{"compound": "beta-Ga2O3", "space_group": "C2/m, no. 12", "system": "vanadium at the gallium position, q = +2 defects on Ga(oct) sites at 1E20/cm³, excl. free-carrier scattering", "method": "HSE06 (partly with r2SCAN force constants) + T-matrix and Boltzmann transport", "remark": "the same calculation in r2SCAN missed its lab check on dopants that give free carriers; the defect's scattering is probably a little low; the change in the bonds probably reaches beyond the atoms calculated", "mean phonon-defect scattering rate from the force-constant change alone (1.5 THz) [ns⁻¹]": 9.3, "mean phonon-defect scattering rate from the force-constant change alone (2 THz) [ns⁻¹]": 46, "mean phonon-defect scattering rate from the force-constant change alone (3 THz) [ns⁻¹]": 150, "mean phonon-defect scattering rate from the force-constant change alone (4 THz) [ns⁻¹]": 95, "mean phonon-defect scattering rate from the force-constant change alone (6 THz) [ns⁻¹]": 70}